First-principles data

Formula; Case; Functional; Remark; Result
6-layer stack of InSe in AbbA BccB AbbA BccB AbbA BccB stacking; sites labeled bottom to top, uppercase for anions and lowercase for cations; r2SCAN+rVV10; not checked against measurements; "fraction of the VBM state localized on layer 6 from the bottom 7 %; zone-center conduction-band minimum (CBM) measured from the upper-surface vacuum level -4.596 eV; projected weight of the lowest-energy conduction band state on layer 1 from the bottom 10 %; projected weight of the lowest-energy conduction band state on layer 2 from the bottom 18 %; projected weight of the lowest-energy conduction band state on layer 3 from the bottom 22 %; projected weight of the lowest-energy conduction band state on layer 4 from the bottom 23 %"
WS2 (6 ML, layer sequence AbA BcB AbA BcB AbA BcB); sites labeled bottom to top, uppercase for anions and lowercase for cations; rev-vdW-DF2 with spin-orbit coupling; not checked against measurements; "fraction of the VBM state localized on layer 6 from the bottom 3 %; vacuum-aligned CBM at fractional position 0.53 along Γ→K (top-side vacuum reference) -4.437 eV; projected weight of the lowest-energy conduction band state on layer 1 from the bottom 6 %; projected weight of the lowest-energy conduction band state on layer 2 from the bottom 14 %; projected weight of the lowest-energy conduction band state on layer 3 from the bottom 30 %; projected weight of the lowest-energy conduction band state on layer 4 from the bottom 22 %"
MoSe2 (6 ML, layer sequence AbA BcB AbA BcB AbA BcB); sites labeled bottom to top, uppercase for anions and lowercase for cations; r2SCAN+rVV10; not checked against measurements; "fraction of the VBM state localized on layer 6 from the bottom 3 %; vacuum-aligned CBM at fractional position 0.56 along Γ→K (top-side vacuum reference) -4.166 eV; projected weight of the lowest-energy conduction band state on layer 1 from the bottom 6 %; projected weight of the lowest-energy conduction band state on layer 2 from the bottom 15 %; projected weight of the lowest-energy conduction band state on layer 3 from the bottom 30 %; projected weight of the lowest-energy conduction band state on layer 4 from the bottom 24 %"
AbA BcB CaC AbA BcB CaC AbA BcB-stacked 8-layer MoS2; sites labeled bottom to top, uppercase for anions and lowercase for cations; HSE06 on r2SCAN+rVV10 geometries; not checked against measurements; "fraction of the VBM state localized on layer 6 from the bottom 31 %; fraction of the VBM state localized on layer 7 from the bottom 40 %; fraction of the VBM state localized on layer 8 from the bottom 14 %; conduction band minimum at K relative to the top vacuum level -4.575 eV; projected weight of the lowest-energy conduction band state on layer 1 from the bottom 100 %; projected weight of the lowest-energy conduction band state on layer 2 from the bottom 0.00 %"
a 6-layer stack of WSe2 in AbA BcB AbA BcB AbA BcB stacking; sites lettered from the bottom, anions in capitals; r2SCAN+rVV10; not checked against measurements; "fraction of the VBM state localized on layer 6 from the bottom 3 %; vacuum-aligned CBM at fractional position 0.56 along Γ→K (top-side vacuum reference) -3.849 eV; projected weight of the lowest-energy conduction band state on layer 1 from the bottom 6 %; projected weight of the lowest-energy conduction band state on layer 2 from the bottom 15 %; projected weight of the lowest-energy conduction band state on layer 3 from the bottom 30 %; projected weight of the lowest-energy conduction band state on layer 4 from the bottom 24 %"